First-principles data

According to PBEsol, AgAlLiScSe<sub>4</sub> (Ama2) has a volume per atom of 25 Å^3/atom.
At the PBEsol level, As<sub>2</sub>GaIn<sub>3</sub>Sb<sub>2</sub> (Amm2) ((010) in-plane biaxial strain of +1%) shows a volume per atom of 30 Å^3/atom.